Task: estimate the rev-vdW-DF2 result for the β-Mo₂N(001) surface reaction Mo(NH₂)Br(ad) + H(ad) → Mo(NH₂)(ad) + HBr(ad) (Mo/N termination) (remark: the saddle is only one stage's, and another may be higher; DFT didn't follow the whole path).
Answer: stretched Mo-Br bond length in the TS geometry (bond breaking) 2.55 angstrom, forming Br-H bond distance at the TS 1.66 angstrom, transition-state imaginary-mode wavenumber with immobile slab atoms, sign dropped 500 cm⁻¹, net Bader charge of the adsorbate at the transition state -0.32 e and ZPE(TS) − ZPE(reactant state) -0.04 eV